crystal & space group & case & functional & remark & surface energy γ [J/m^2] \\
\hline
Hf$_{4}$BN$_{2}$ & No. 166 & (10-17) face & r2SCAN & - & 1.70 \\
SnPd$_{2}$BaSb & No. 11 & (100) face & r2SCAN & - & 0.75 \\
Sc2Ir5AlB2 & P4/mbm & (210) surface & r2SCAN & - & 2.71 \\
Rb2HgSnTe4 & I-42m & (301) surface & r2SCAN+rVV10 & - & 0.37 \\
Ni$_{2}$Sc & No. 227 & (311) face, NSP calculation & r2SCAN & - & 2.06 \\
Nb$_{5}$Ba$_{2}$O$_{9}$ & No. 123 & (201) face & r2SCAN & - & 1.47 \\
Cu$_{2}$BaTe$_{2}$ & No. 62 & (210) face & r2SCAN & may be polar & 0.40 \\
Sc2SeS2 & Fddd & (100) surface & r2SCAN & - & 0.53 \\
In$_{3}$Au$_{3}$Ba & No. 59 & (121) face & r2SCAN & - & 0.66 \\
tetragonal Ge2PrRh2 & I4/mmm & (001) surface plane & r2SCAN & - & 1.23 \\
BaGeTeO$_{6}$ & No. 188 & (10-12) face & r2SCAN & may be polar & 0.91 \\
Co$_{9}$YSi$_{4}$ & No. 140 & (001) face & r2SCAN & - & 2.38 \\
HfTe$_{4}$ & No. 11 & (102) face & r2SCAN+rVV10 & perhaps lowered by a distortion & 0.23 \\
La$_{2}$BaO$_{2}$ & No. 139 & (001) face & r2SCAN & - & 0.39 \\
PbAg$_{2}$TeS$_{2}$ & No. 44 & (011) face & r2SCAN+rVV10 & - & 0.30 \\
NaHf3Te6 & P-3m1 & (0001) surface & rev-vdW-DF2 & - & 0.20 \\